Ni substituting for W at the (114)[1-10] symmetric tilt grain boundary in C11b WSi2, one solute atom per 0.82 nm² by GGA-PBEsol (remark: not checked against measurements) → segregation energy at the most stable site, relative to a substitutional site in bulk WSi$_2$ (negative = favorable segregation) -1.70 eV